Simulation summary

sodium lutetium fluoride (NaLuF4) (P4/mmm), element: F, temperature: 800, vacancies: 0
functional: PET-MAD, by classical dynamics
remark: an upper limit
log10 of F's tracer diffusion coefficient (or its upper limit) at 800 K in the perfect crystal, in dynamics under a universal potential: -7.68 cm²/s
log10 of F's ionic conductivity (or its upper limit) at 800 K in the perfect crystal, in dynamics under a universal potential: -2.35 S/cm

rubidium cadmium zirconium fluoride (RbCdZrF7) (Cmcm), element: F, temperature: 800, vacancies: 0
functional: PET-MAD, by classical dynamics
remark: an upper limit
log10 of F's tracer diffusion coefficient (or its upper limit) at 800 K in the perfect crystal, in dynamics under a universal potential: -6.46 cm²/s
log10 of F's ionic conductivity (or its upper limit) at 800 K in the perfect crystal, in dynamics under a universal potential: -1.96 S/cm

barium nickel fluoride (Ba3Ni2F14) (C2/m), element: F, temperature: 800, vacancies: 0
functional: PET-MAD, by classical dynamics
remark: an upper limit
log10 of F's tracer diffusion coefficient (or its upper limit) at 800 K in the perfect crystal, in dynamics under a universal potential: -8.05 cm²/s
log10 of F's ionic conductivity (or its upper limit) at 800 K in the perfect crystal, in dynamics under a universal potential: -2.99 S/cm

lead cadmium fluoride (Pb3CdF8) (Pm-3m), element: F, temperature: 800, vacancies: 0
functional: PET-MAD, by classical dynamics
log10 of F's tracer diffusion coefficient (or its upper limit) at 800 K in the perfect crystal, in dynamics under a universal potential: -4.92 cm²/s
log10 of F's ionic conductivity (or its upper limit) at 800 K in the perfect crystal, in dynamics under a universal potential: 0.28 S/cm
activation energy of F's diffusion in the perfect crystal, in dynamics under a universal potential: 0.28 eV